[DFT-r2SCAN] Ni₅Co in P4/mmm, no. 123: Co 3d partial density of states at the Fermi level per eV per Co atom = 0.90, Ni 3d partial density of states at the Fermi level per eV per Ni atom = 0.97
[DFT-r2SCAN] Cu₄Ca₃Si₄ in Immm, no. 71: Ca 3d partial density of states at the Fermi level per eV per Ca atom = 0.34, Cu 3d partial density of states at the Fermi level per eV per Cu atom = 0.13, Si 3p partial density of states at the Fermi level per eV per Si atom = 0.51
[DFT-r2SCAN] IrYbSi in Pnma, no. 62: Yb 5d partial density of states at the Fermi level per eV per Yb atom = 0.32, Yb 4f partial density of states at the Fermi level per eV per Yb atom = 3.60, Ir 5d partial density of states at the Fermi level per eV per Ir atom = 0.33, Si 3p partial density of states at the Fermi level per eV per Si atom = 0.27
[DFT-r2SCAN] Au₄Ba₃ in Cmcm, no. 63: Ba 5d partial density of states at the Fermi level per eV per Ba atom = 0.89, Au 5d partial density of states at the Fermi level per eV per Au atom = 0.040